Computed values

1. Ga_Hf near the a-HfO₂/a-InGaZnO₄ interface, at a depth of 2.0 Å in amorphous HfO₂ from interface 2, 6-fold coordinated by O: hybrid DFT (HSE06) (remark: one site in one model; a metastable level; this method missed its lab check; includes rebonding) unrelaxed trap level (0 → -1, initial-state geometry) above the valence band top of amorphous InGaZnO₄ 3.29 eV, E_relax after vertical transition (0 → -1) 2.29 eV, ΔQ between the relaxed geometries of charge states 0 and -1 7.3 amu^½ Å
2. interstitial O near a-SiO₂ on a-InGaZnO₄, model 2, on the a-InGaZnO₄ side, 5.2 Å from interface 2, bonds: 1 O at charge +2, 1 Si and 2 Zn at charge -2: hybrid DFT (HSE06) (remark: one site in one model; the defect moves or rebonds away from this site; its depth differs with its charge; this method missed its lab check; includes rebonding) unrelaxed trap level (+1 → 0, initial-state geometry) above the valence band top of amorphous InGaZnO₄ 3.40 eV, E_relax after vertical transition (+1 → 0) 2.25 eV, unrelaxed trap level (0 → +1, initial-state geometry) above the valence band top of amorphous InGaZnO₄ -0.13 eV, E_relax after vertical transition (0 → +1) 1.28 eV, ΔQ between the relaxed geometries of charge states +1 and 0 16.5 amu^½ Å